Task: estimate the DFT-PBEsol result for the (110) B2 cobalt aluminide surface (8.0 Å thick layer).
Answer: average nearest-neighbor distance ⟨d<sub>NN</sub>⟩ 2.420 Å, separation of the film's two opposite outermost atomic planes 6.214 Å and minimum nearest-neighbour distance 2.389 Å

Q: What does DFT-PBEsol give for the (110) surface of Co (cobalt) in Fm-3m (4.9 Å thick layer)?
A: The average nearest-neighbor distance ⟨d<sub>NN</sub>⟩ is 2.365 Å, the separation of the film's two opposite outermost atomic planes is 3.416 Å and the minimum nearest-neighbour distance is 2.365 Å.

Q: What does DFT-PBE give for the (10-10) 6H-zinc sulfide surface (7.8 Å thick layer)?
A: The average nearest-neighbor distance ⟨d<sub>NN</sub>⟩ is 2.239 Å, the separation of the film's two opposite outermost atomic planes is 7.184 Å and the minimum nearest-neighbour distance is 2.100 Å.

Q: What does DFT-PBE give for the (11-20) ordered CdS<sub>0.5</sub>Te<sub>0.5</sub> surface in R3m (4.4 Å thick layer)?
A: The average nearest-neighbor distance ⟨d<sub>NN</sub>⟩ is 2.569 Å, the separation of the film's two opposite outermost atomic planes is 3.095 Å and the minimum nearest-neighbour distance is 2.489 Å.

Q: What does DFT-PBE give for the (11-20) surface of FePd (iron palladium) in R-3m (5.4 Å thick layer)?
A: The average nearest-neighbor distance ⟨d<sub>NN</sub>⟩ is 2.518 Å, the separation of the film's two opposite outermost atomic planes is 4.105 Å and the minimum nearest-neighbour distance is 2.434 Å.

Task: estimate the DFT-PBE result for a film with its surfaces parallel to the (100) planes of CoAl<sub>6</sub> (slab thickness ca. 9 Å, Miller indices {310} in the underlying cubic lattice, Cu substitution at the outermost Al positions).
Answer: average nearest-neighbor distance ⟨d<sub>NN</sub>⟩ 2.500 Å, thickness between the outermost atoms 6.634 Å and substituent–host nearest-neighbor distance in the film 2.489 Å

Task: estimate the DFT-PBE result for the (101) RuNiSi<sub>4</sub> surface in P4/mmm (12.8 Å thick layer).
Answer: average nearest-neighbor distance ⟨d<sub>NN</sub>⟩ 2.329 Å, separation of the film's two opposite outermost atomic planes 10.83 Å and minimum nearest-neighbour distance 2.279 Å

Q: What does DFT-PBEsol give for the (100) Ni<sub>3</sub>Sn surface in Pmmn (10.5 Å thick layer)?
A: The average nearest-neighbor distance ⟨d<sub>NN</sub>⟩ is 2.521 Å, the separation of the film's two opposite outermost atomic planes is 8.718 Å and the minimum nearest-neighbour distance is 2.483 Å.

Q: What does DFT-PBEsol give for the (010) RhCuAl<sub>2</sub> surface in C2/m (5.7 Å thick layer)?
A: The average nearest-neighbor distance ⟨d<sub>NN</sub>⟩ is 2.485 Å, the separation of the film's two opposite outermost atomic planes is 4.292 Å and the minimum nearest-neighbour distance is 2.422 Å.

Task: estimate the DFT-PBEsol result for the (0001) LiFe<sub>6</sub>Ge<sub>4</sub> surface in R-3m (19.2 Å thick layer).
Answer: average nearest-neighbor distance ⟨d<sub>NN</sub>⟩ 2.428 Å, separation of the film's two opposite outermost atomic planes 17.85 Å and minimum nearest-neighbour distance 2.408 Å

Task: estimate the rev-vdW-DF2 result for a freestanding sheet of Ge<sub>2</sub>BiSb<sub>3</sub>Te<sub>8</sub> in Pm (2L).
Answer: average nearest-neighbor distance ⟨d<sub>NN</sub>⟩ 2.981 Å, thickness between the outermost atoms 25.10 Å and mean interlayer spacing ⟨d⟩ 13.93 Å

Task: estimate the DFT-PBE result for the (010) ordered Mg<sub>0.25</sub>Zn<sub>0.75</sub>O surface in Amm2 (7.9 Å thick layer).
Answer: average nearest-neighbor distance ⟨d<sub>NN</sub>⟩ 1.903 Å, separation of the film's two opposite outermost atomic planes 6.964 Å and minimum nearest-neighbour distance 1.854 Å

Task: estimate the DFT-PBE result for the (10-10) Hf<sub>3</sub>As<sub>2</sub>S<sub>3</sub> surface in P-62m (12.4 Å thick layer).
Answer: average nearest-neighbor distance ⟨d<sub>NN</sub>⟩ 2.493 Å, separation of the film's two opposite outermost atomic planes 10.67 Å and minimum nearest-neighbour distance 2.300 Å

Q: What does DFT-PBEsol give for the (110) AuCu<sub>2</sub>Al surface in Pmmm (4.4 Å thick layer)?
A: The average nearest-neighbor distance ⟨d<sub>NN</sub>⟩ is 2.590 Å, the separation of the film's two opposite outermost atomic planes is 2.450 Å and the minimum nearest-neighbour distance is 2.550 Å.

Q: What does DFT-PBE give for the (11-20) ordered InP<sub>0.5</sub>Sb<sub>0.5</sub> surface in R3m (8.9 Å thick layer)?
A: The average nearest-neighbor distance ⟨d<sub>NN</sub>⟩ is 2.640 Å, the separation of the film's two opposite outermost atomic planes is 7.783 Å and the minimum nearest-neighbour distance is 2.555 Å.

Task: estimate the DFT-PBE result for the (010) fergusonite yttrium tantalate surface in C2/c (16.6 Å thick layer).
Answer: average nearest-neighbor distance ⟨d<sub>NN</sub>⟩ 1.958 Å, separation of the film's two opposite outermost atomic planes 15.84 Å and minimum nearest-neighbour distance 1.863 Å

Q: What does DFT-PBE give for the (11-20) GeSiCSn surface in P3m1 (3.7 Å thick layer)?
A: The average nearest-neighbor distance ⟨d<sub>NN</sub>⟩ is 2.006 Å, the separation of the film's two opposite outermost atomic planes is 2.936 Å and the minimum nearest-neighbour distance is 1.776 Å.

Q: What does DFT-PBEsol give for the (010) ordered RhSi<sub>0.5</sub>Ge<sub>0.5</sub> surface in Pmc2<sub>1</sub> (19.3 Å thick layer)?
A: The average nearest-neighbor distance ⟨d<sub>NN</sub>⟩ is 2.385 Å, the separation of the film's two opposite outermost atomic planes is 18.23 Å and the minimum nearest-neighbour distance is 2.268 Å.

Task: estimate the DFT-PBE result for the (11-20) surface of CoAuIn2Al2 in R-3m (6.3 Å film).
Answer: average nearest-neighbor distance ⟨d<sub>NN</sub>⟩ 2.513 Å, separation of the film's two opposite outermost atomic planes 4.859 Å and minimum nearest-neighbour distance 2.347 Å

Task: estimate the DFT-PBE result for the (11-20) surface of nickeline (nickel arsenide) in P6<sub>3</sub>/mmc (9.1 Å thick layer).
Answer: average nearest-neighbor distance ⟨d<sub>NN</sub>⟩ 2.363 Å, separation of the film's two opposite outermost atomic planes 7.348 Å and minimum nearest-neighbour distance 2.293 Å

Task: estimate the DFT-PBEsol result for the (11-20) surface of CdGeN2 in P3m1 (8.2 Å film).
Answer: average nearest-neighbor distance ⟨d<sub>NN</sub>⟩ 1.912 Å, separation of the film's two opposite outermost atomic planes 7.292 Å and minimum nearest-neighbour distance 1.742 Å

Task: estimate the DFT-PBE result for the (001) HfZr<sub>2</sub>N<sub>3</sub> surface in I4/mmm (13.7 Å thick layer).
Answer: average nearest-neighbor distance ⟨d<sub>NN</sub>⟩ 2.234 Å, separation of the film's two opposite outermost atomic planes 11.50 Å and minimum nearest-neighbour distance 2.146 Å

Q: What does DFT (LDA) give for the (100) Rb<sub>2</sub>PdTe<sub>2</sub> surface in Immm (4.0 Å thick layer)?
A: The average nearest-neighbor distance ⟨d<sub>NN</sub>⟩ is 2.807 Å, the separation of the film's two opposite outermost atomic planes is 2.775 Å and the minimum nearest-neighbour distance is 2.491 Å.

Q: What does DFT-PBE give for the (11-20) surface of Ga2NAs in P3m1 (3.6 Å film)?
A: The average nearest-neighbor distance ⟨d<sub>NN</sub>⟩ is 2.003 Å, the separation of the film's two opposite outermost atomic planes is 2.904 Å and the minimum nearest-neighbour distance is 1.861 Å.

Q: What does DFT-PBEsol give for the (10-10) hexagonal close-packed ruthenium surface (7.0 Å thick layer)?
A: The average nearest-neighbor distance ⟨d<sub>NN</sub>⟩ is 2.593 Å, the separation of the film's two opposite outermost atomic planes is 5.172 Å and the minimum nearest-neighbour distance is 2.592 Å.

Q: What does DFT-PBE give for the (100) LiAgF<sub>2</sub> surface in Pmn2<sub>1</sub> (9.4 Å thick layer)?
A: The average nearest-neighbor distance ⟨d<sub>NN</sub>⟩ is 1.955 Å, the separation of the film's two opposite outermost atomic planes is 7.968 Å and the minimum nearest-neighbour distance is 1.808 Å.

Task: estimate the DFT-PBEsol result for the (11-20) ordered NiP<sub>0.5</sub>As<sub>0.5</sub> surface in P-6m2 (7.0 Å thick layer).
Answer: average nearest-neighbor distance ⟨d<sub>NN</sub>⟩ 2.246 Å, separation of the film's two opposite outermost atomic planes 5.591 Å and minimum nearest-neighbour distance 2.176 Å

Q: What does DFT-r2SCAN give for the (100) surface of anhydrite (calcium sulfate) in Cmcm (10.5 Å thick layer)?
A: The average nearest-neighbor distance ⟨d<sub>NN</sub>⟩ is 1.623 Å, the separation of the film's two opposite outermost atomic planes is 9.298 Å and the minimum nearest-neighbour distance is 1.457 Å.

Q: What does DFT-PBE give for the (100) Co<sub>2</sub>Cu surface in I4/mmm (5.1 Å thick layer)?
A: The average nearest-neighbor distance ⟨d<sub>NN</sub>⟩ is 2.345 Å, the separation of the film's two opposite outermost atomic planes is 3.971 Å and the minimum nearest-neighbour distance is 2.257 Å.

Task: estimate the DFT-PBEsol result for the (010) surface of CSi2N4 in P21/m (5.5 Å film).
Answer: average nearest-neighbor distance ⟨d<sub>NN</sub>⟩ 1.486 Å, separation of the film's two opposite outermost atomic planes 4.954 Å and minimum nearest-neighbour distance 1.278 Å

Task: estimate the DFT-PBE result for the (001) CrB-type vanadium monoboride surface (4.5 Å thick layer).
Answer: average nearest-neighbor distance ⟨d<sub>NN</sub>⟩ 1.970 Å, separation of the film's two opposite outermost atomic planes 2.868 Å and minimum nearest-neighbour distance 1.751 Å

Task: estimate the DFT-PBEsol result for the (11-20) surface of BaPbS2 in R-3m (8.7 Å film).
Answer: average nearest-neighbor distance ⟨d<sub>NN</sub>⟩ 2.786 Å, separation of the film's two opposite outermost atomic planes 6.858 Å and minimum nearest-neighbour distance 2.706 Å